Crystal	Space group	Functional	Remark	Energy of mixing from KSnS3 and KSnSe3 in the P-1 structure [meV/atom]
KSnSe2S	P-1	rev-vdW-DF2	doubtful: it includes the strain energy of another functional's geometry	12.27